DFT results

HSE06 hybrid DFT predicts that CaAl2TiO6 [R3] has a computed smallest direct gap of 4.976 eV.
HSE06 hybrid DFT predicts that Tl2HSI [P4mm] has a computed smallest direct gap of 2.335 eV and a hole mass (harmonic mean over directions) of 0.433 m_e.
GW (G0W0 from PBEsol) predicts that ZrO2 [P42/nmc] (+2% biaxial strain in the (100) plane, other dimensions held) has a computed smallest direct gap of 5.706 eV. When ZrO2 (tetragonal, P42/nmc) is measured, the smallest direct gap is 5.87 eV (film, nanostructure, 5 nm layers in Al2O3 nanolaminate, Al2O3 absorption subtracted, optical transmission and reflection).
DD-r2SCANH predicts that ScAl2N3 [I-4m2] (P = 2.5 GPa) has a computed smallest direct gap of 4.167 eV.
DD-RSH-CAM gives Sn3MgO4 [Amm2] (+4.5% shear strain between [010] and [100]) a computed smallest direct gap of 3.330 eV.
DFT (PBEsol) gives Sr2ScNbO6 [Fm-3m] (on the lattice of Sr2AlNbO6) a computed smallest direct gap of 2.941 eV.
r2SCAN meta-GGA predicts that pyrite-type GeN2 [Pa-3] (P = 15 GPa) has a computed smallest direct gap of 4.063 eV.
evGW0@r2SCAN predicts that In4GaP4Sb [Imm2] has a computed smallest direct gap of 0.854 eV.
PBE0 gives SnPtS4 [P-3m1] (P = 2 GPa) a computed smallest direct gap of 2.772 eV.
r2SCAN meta-GGA gives MgZnGeO4 [Imma] (with the lattice vectors of MgZnSnO4) a computed smallest direct gap of 2.452 eV.
optB88-vdW predicts that K3Zn2F7 [I4/mmm] (+1.6% biaxial strain in the (100) plane) has a computed smallest direct gap of 5.311 eV.
HSE06 hybrid DFT gives AlB4P4Sb [Imm2] (remark: doubtful) a computed smallest direct gap of 0.430 eV.
DD-RSH-CAM predicts that H4PbNCl3 [R3] has a computed smallest direct gap of 5.084 eV.
rVV10 gives AuPS2 [Pm] a computed smallest direct gap of 0.662 eV.
HSE06 hybrid DFT gives Y3Sc2GaN6 [P4/mmm] a computed smallest direct gap of 1.185 eV.
HISS gives Cu2ZnSiSe2Te2 [Fmm2] (+1% uniaxial strain along [001]) a computed smallest direct gap of 1.398 eV, an energy relative to the unstrained cell of 0.394 meV/atom and a uniaxial stress, positive in tension of 0.539 GPa.